formula  space group  theory  cell volume per atom [Å³ per atom]
ZnInGaTe2Se2  P1  r2SCAN+rVV10  29